DFT results

We ran DFT-PBEsol on tetragonal Ir4Zn5 (I4/mmm) and found that its DOS within ~0.2 eV of E_F is 0.729 states/eV per atom.
When Ag4SeF2 (P2/m) is calculated with DFT-PBEsol, the DOS within ~0.2 eV of E_F is 0.139 states/eV per atom and the ΔE (vs. I4/mmm phase) is -112.0 meV/atom.
We ran WC on orthorhombic Zr2VGe6 (C222) and found that its DOS within ~0.2 eV of E_F is 0.388 states/eV per atom.
When hexagonal YbPdAs (P-62m) (at 6 GPa) is calculated with TASK (remark: doubtful: the pseudopotential, basis or grid may have caused an error), the DOS within ~0.2 eV of E_F is 0.449 states/eV per atom.
We ran DFT-r2SCAN on cubic Ta7Ni (Im-3m) and found that its DOS within ~0.2 eV of E_F is 1.030 states/eV per atom, its Hill shear modulus is 51.56 GPa, its Young's modulus E in the Hill approximation is 142.6 GPa, its C11 is 279.4 GPa, its C12 is 165.0 GPa and its C44 is 48.11 GPa.
When rhombohedral MnB2 (manganese diboride) (R-3m) is calculated with DFT (LDA), the DOS within ~0.2 eV of E_F is 0.601 states/eV per atom.
When Ta2NbRu3 (P4/mmm) (at 10 GPa) is calculated with DFT-PBEsol, the DOS within ~0.2 eV of E_F is 0.792 states/eV per atom.
We ran N12 on monoclinic Na2Li2MoO4 (C2/m) and found that its DOS within ~0.2 eV of E_F is 0.388 states/eV per atom, its spin polarization near the Fermi level is 89.90 % and its maximum local spin moment is 1.591 μB.
When 1T-molybdenum diselenide (on the lattice of NbSe2) is calculated with r2SCAN-L, the DOS within ~0.2 eV of E_F is 0.540 states/eV per atom and the Fermi-surface average of v_F is 2.748 10⁵ m/s.
When cubic TiMn4Al (F-43m) (-4.5% biaxial strain in the (111) plane) is calculated with vdW-DF-cx, the DOS within ~0.2 eV of E_F is 1.138 states/eV per atom, the strain energy is 59.04 meV/atom and the mean in-plane stress σ_∥ (positive = tensile) is -18.40 GPa.
When tetragonal SrMnZnP (P4/nmm) is calculated with r2SCAN+rVV10, the DOS within ~0.2 eV of E_F is 0.560 states/eV per atom, the spin polarization near the Fermi level is -22.91 % and the maximum local spin moment is 2.212 μB.
We ran DFT-PBEsol on tetragonal BaPtIrSi2 (I-4m2) and found that its DOS within ~0.2 eV of E_F is 0.425 states/eV per atom.